According to r²SCAN, Sc4CO2N in I4/mmm has a reflectance at a wavelength of 450 nm of 26 %, a reflectance at a wavelength of 550 nm of 24 %, a reflectance at a wavelength of 633 nm of 22 % and a reflectance at a wavelength of 650 nm of 21 %.

At the r²SCAN level, tetragonal AgZnSn in I4/mmm shows a ⟨q_Bader⟩(Ag) of -0.24 e, a ⟨q_Bader⟩(Zn) of 0.15 e and a ⟨q_Bader⟩(Sn) of 0.08 e.

According to r²SCAN, tetragonal Zr₄RhZn₃ in P4/mmm has a volume-normalized absorption cross section of a small nanosphere in water (400–700 nm) of 16 μm²/μm³ and a volume-normalized absorption cross section of a small nanosphere in water (700–1350 nm) of 4.5 μm²/μm³.

According to r2SCAN+rVV10, orthorhombic CsBaAs in Pnma has a V_zz at the Cs nucleus of 4.89 ×10²¹ V/m², an asymmetry parameter of the electric field gradient at Cs of 0.99, a modulus of the cesium nuclear quadrupole coupling e²Qq/h of 0.406 MHz, a Cs NQR frequency ν_NQR (highest line) of 0.078 MHz, a V_zz at the Ba nucleus of 7.19 ×10²¹ V/m² and an asymmetry parameter of the electric field gradient at Ba of 0.36.